compound	space group	case	theory	result
Y2Sc3N5 (110)	I4/mmm, no. 139	film thickness 9.3 Å	DFT-PBEsol	surface energy per unit area 1.1 J m⁻²
TaW2Si6	Fmmm, no. 69	neutral Si-on-W antisite defect, supercell size: 27 atoms, reference: pure elements	PET-MAD-S 1.6 (machine-learned potential)	formation energy E_f 3.8 eV